DFT results

amorphous InGaZnO_x (In/Ga/Zn molar ratio 1/2/1), O atom (bonded to 2 In and 2 Ga; to 1 In and 2 Ga without the defect; 3.38 Å from the defect) at an O vacancy (charge +2; the missing O was bonded to 1 In, 1 Ga and 1 Zn; nearest metals Ga at 1.9 Å, Zn at 2.1 Å, In at 3.0 Å, In at 3.1 Å and In at 3.4 Å)
functional: r2SCAN
remark: such values missed their lab check; a learned potential made the glass; the structure isn't a minimum in HSE06; includes a lasting rearrangement of the glass
¹⁷O quadrupole coupling C_Q (eQV_zz/h): 3.12 MHz
η$_{Q}$: 0.34

amorphous InGaZnO_x (In/Ga/Zn molar ratio 3/1/1), O atom (bonded to 4 In; 3.18 Å from the defect) at an O vacancy with one H 2.8 Å away (charge -1; as H on metal; the missing O was bonded to 3 In; the metals nearest to the vacant site are In at 1.6 Å, In at 1.8 Å, In at 2.3 Å, In at 3.2 Å and Ga at 3.6 Å)
functional: LAK on r2SCAN geometries
remark: such values missed their lab check; a learned potential made the glass; it may ionize in a larger cell; metals trap two of the electrons, and in HSE06 such forms are almost never as stable as charge +1
¹⁷O quadrupole coupling C_Q (eQV_zz/h): 1.60 MHz

a-GaZnO (Ga:Zn = 1:1), O atom (bonded to 2 Ga and 1 Zn at 1.84 to 1.91 Å), pristine structure from quench run 3
functional: HSE06 on r2SCAN geometries
remark: such values missed their lab check; a learned potential made the glass
¹⁷O quadrupole coupling C_Q (eQV_zz/h): 6.17 MHz

amorphous Ga-Zn oxide (Ga:Zn = 5:1), O atom (bonded to 3 Ga; to 2 Ga without the defect; 3.96 Å from the defect) at interstitial H (charge -1; as a hydroxyl; nearest metals Ga at 2.2 Å, Zn at 2.5 Å, Ga at 2.5 Å, Ga at 2.7 Å and Ga at 3.1 Å)
functional: LAK on r2SCAN geometries
remark: such values missed their lab check; a learned potential made the glass; metals trap two of the electrons; includes a lasting rearrangement of the glass
¹⁷O quadrupole coupling C_Q (eQV_zz/h): 4.82 MHz

amorphous InGaZnO_x (In/Ga/Zn molar ratio 1/3/2), O atom (bonded to 2 Ga and 1 Zn; 3.89 Å from the defect) at interstitial H (charge -1; as H on metal; nearest metals Ga at 1.6 Å, Zn at 2.3 Å, Zn at 2.4 Å, Ga at 2.7 Å and Zn at 3.1 Å)
functional: LAK on r2SCAN geometries
remark: such values missed their lab check; a learned potential made the glass; usually not the lowest form at this charge
¹⁷O quadrupole coupling C_Q (eQV_zz/h): 4.37 MHz

a-InZnO (In:Zn = 1:2), O atom (bonded to 2 In and 2 Zn; 3.91 Å from the defect) at interstitial H (charge -1; as H on metal; nearest metals Zn at 1.6 Å, Zn at 1.7 Å, Zn at 3.2 Å, Zn at 3.2 Å and Zn at 3.2 Å)
functional: r2SCAN
remark: such values missed their lab check; a learned potential made the glass; usually not the lowest form at this charge
¹⁷O quadrupole coupling C_Q (eQV_zz/h): 1.74 MHz
η$_{Q}$: 0.77

a-InZnO (In:Zn = 2:1), O atom (bonded to 2 In and 1 Zn; 2.87 Å from the defect) at an O vacancy holding two H (charge +2; as one H on metal and a hydroxyl; the missing O was bonded to 4 In; nearest metals In at 1.9 Å, In at 2.4 Å, In at 2.5 Å, In at 2.9 Å and Zn at 3.5 Å)
functional: r2SCAN
remark: such values missed their lab check; a learned potential made the glass
¹⁷O quadrupole coupling C_Q (eQV_zz/h): 5.25 MHz
η$_{Q}$: 0.62

a-InZnO (In:Zn = 1:1), O atom (bonded to 2 In and 2 Zn; 3.20 Å from the defect) at an O vacancy (charge 0; the missing O was bonded to 2 In and 2 Zn; nearest metals In at 1.4 Å, Zn at 1.7 Å, In at 2.6 Å, Zn at 2.7 Å and Zn at 3.0 Å)
functional: r2SCAN
remark: such values missed their lab check; a learned potential made the glass; it may ionize in a larger cell
¹⁷O quadrupole coupling C_Q (eQV_zz/h): -2.53 MHz
η$_{Q}$: 0.88

a-InGaO (In:Ga = 1:2), O atom (bonded to 1 In and 3 Ga; 2.62 Å from the defect) at interstitial H (charge +1; as a hydroxyl; nearest metals Ga at 2.3 Å, In at 2.4 Å, In at 2.6 Å, Ga at 2.7 Å and In at 2.9 Å)
functional: HSE06 on r2SCAN geometries
remark: such values missed their lab check; a learned potential made the glass
¹⁷O quadrupole coupling C_Q (eQV_zz/h): 2.08 MHz

amorphous InGaZnO_x (In/Ga/Zn molar ratio 3/2/1), O atom (bonded to 4 In; 3.00 Å from the defect) at an O vacancy holding one H (charge +1; as H on metal; the missing O was bonded to 3 In and 1 Ga; nearest metals In at 2.1 Å, In at 2.3 Å, In at 2.3 Å, Ga at 2.4 Å and Ga at 3.7 Å)
functional: HSE06 on r2SCAN geometries
remark: such values missed their lab check; a learned potential made the glass
¹⁷O quadrupole coupling C_Q (eQV_zz/h): -1.76 MHz

a-GaZnO (Ga:Zn = 1:5), O atom (bonded to 1 Ga and 2 Zn; 3.77 Å from the defect) at an O vacancy holding one H (charge -1; as H on metal; the missing O was bonded to 1 Ga and 3 Zn; nearest metals Ga at 1.6 Å, Zn at 1.8 Å, Zn at 2.1 Å, Zn at 2.7 Å and Ga at 3.2 Å)
functional: r2SCAN
remark: such values missed their lab check; a learned potential made the glass; metals trap two of the electrons, and in HSE06 such forms are almost never as stable as charge +1
¹⁷O quadrupole coupling C_Q (eQV_zz/h): 4.78 MHz
η$_{Q}$: 0.40

a-InGaO (In:Ga = 1:5), O atom (bonded to 1 In and 3 Ga at 1.92 to 2.27 Å), pristine structure from quench run 7
functional: r2SCAN
remark: such values missed their lab check; a learned potential made the glass
¹⁷O quadrupole coupling C_Q (eQV_zz/h): -1.88 MHz
η$_{Q}$: 0.22